Compound & Case & Theory & Remark & Result \\
\hline
(101) surface of α-cristobalite SiO$_2$ with a single-silanol density of 4.9 nm⁻² & etch step (*O)3Ti(OH) + HF(g) + H2O(g) → (*O)3TiF + H2O(g) + H2O(g) (HF replacing OH, with H2O as the proton's relay; Ti in place of the reacting Si atom), A$_{cell}$ = 1.63 nm² & r²SCAN+rVV10 & the saddle covers only a later part of the step & change in outward dipole moment per cell from the initial surface to the transition state -0.03 e Å \\
Cl-terminated Si(100)-(2×1) (one Cl per dimer atom) & etch step (*Si)2(*SiCl)SiCl + H2O(g) → (*Si)2(*SiCl)Si(OH) + HCl(g) (H2O replacing Cl), A$_{cell}$ = 1.18 nm² & r²SCAN+rVV10 & - & change in outward dipole moment per cell from the initial surface to the transition state 0.28 e Å; Hirshfeld charge on the reacting Si atom at the transition state 0.14 e; Hirshfeld charge on the reacting Cl atom at the transition state -0.21 e; Hirshfeld charge on the reacting O atom at the transition state -0.14 e; Hirshfeld charge on the reacting H atom at the transition state 0.14 e; outward surface dipole change per cell from before to after the step, with any gas-phase product removed 0.13 e Å \\
Ge(110) with a single hydrogen atom chemisorbed on each first-layer germanium atom & etch step (*Ge)(*GeH)2GeH + HCl(g) → (*Ge)(*GeH)2GeCl + H2(g) (HCl replacing H), A$_{cell}$ = 1.36 nm² & r²SCAN+rVV10 & - & change in outward dipole moment per cell from the initial surface to the transition state -0.47 e Å; Hirshfeld charge on the reacting Ge atom at the transition state 0.16 e; Hirshfeld charge on the reacting Cl atom at the transition state -0.27 e; outward surface dipole change per cell from before to after the step, with any gas-phase product removed -0.17 e Å \\
amorphous InGaZnO$_4$ (bare surface) & etch step *ZnCl + HCl(g) → *ZnCl-Cl + H (on 1 O) (HCl splitting its H-Cl bond; once the site has reacted with 1 HCl), at a site with one Zn that starts bonded to O at 1.96, O at 1.97, O at 2.05 and Cl at 2.30 Å, 1.16 nm² cell & r²SCAN+rVV10 & one patch of a glass that a learned potential made; the reference surface relaxed to a lower form & change in surface-normal dipole per cell with products adsorbed vs. the pre-reaction surface (outward positive) -0.11 e Å \\